Simulation summary

Q: What does r2SCAN+rVV10 give for NiAl(110) in contact with Pt2Si(101) (remark: this method failed its lab check)?
A: The work of separation is 2.98 J m-2, the W_adh (upper limit 2 × metal surface energy) is 2.98 J m-2 and the θc is 61 °.

Task: estimate the r2SCAN result for a PtGa2/N-terminated diamond(111) Schottky junction.
Answer: energy per unit interface area 3.79 J m-2

Q: What does r2SCAN+rVV10 with HSE06 band edges give for Im-3m Fe(110) on P42/mnm MgF2(100) (remark: this method failed a lab check: a barrier's change between two metals on one substrate)?
A: The Schottky barrier height for electrons is 2.87 eV and the Schottky barrier height for holes is 6.76 eV.

Q: What does r2SCAN give for a Sn/SiGe(100) Schottky junction?
A: The energy per unit interface area is 0.45 J m-2.

Task: estimate the HSE06 + SOC result for the GaSb0.5P0.5/InP0.8125As0.1875 heterojunction, (110) orientation, at the in-plane lattice constant of InP.
Answer: conduction band offset (InP0.8125As0.1875 relative to GaSb0.5P0.5) -0.344 eV, valence band offset (GaSb0.5P0.5 relative to InP0.8125As0.1875) 0.587 eV, calculated Eg(GaP0.5Sb0.5) 0.937 eV and calculated Eg(InAs0.1875P0.8125) 1.180 eV

Task: estimate the r2SCAN result for a Ni3Si/Si(110) Schottky junction, with P segregation.
Answer: energy per unit interface area 0.47 J m-2

Q: What does r2SCAN+rVV10 with HSE06 band edges give for Mo(110) on K-ended KMgF3(001) (cubic perovskite structure)?
A: The Schottky barrier height for electrons is 5.35 eV.

Task: estimate the r2SCAN+rVV10 result for Ni(111) in contact with Bi2O3(−101).
Answer: interlayer distance at the interface 2.06 Å